compound	space group	system	method	result
α-Al2O3	R-3c	Ge on Al's site next to a vacancy of Al, charge -1, spin 1/2, about C1 symmetry, nucleus: Al with 6 O at 1.86 to 1.94 Å, 1.89 Å from the atom with the most spin	HSE06 hybrid DFT	²⁷Al quadrupolar coupling constant -3.67 MHz; electric field gradient asymmetry parameter 0.64; spin density integrated over the atom's Voronoi cell -0.005 electrons; site-projected net spin of s character (PAW sphere) -0.002 electrons; Np↑ − Np↓ in the atom's PAW sphere -0.004 electrons; d contribution to the site's PAW-sphere spin magnetisation -0.001 electrons
w-AlN	-	substitutional As impurity at the N site (AsN), charge +2, spin 1, about Cs symmetry, nucleus: Al with 4 N at 1.85 to 2.15 Å, 1 As at 2.49 Å and 3 Al at 2.62 Å, 2.49 Å from the atom with the most spin	r2SCAN on HSE06 geometries	²⁷Al quadrupolar coupling constant 15.1 MHz; spin density integrated over the atom's Voronoi cell 0.039 electrons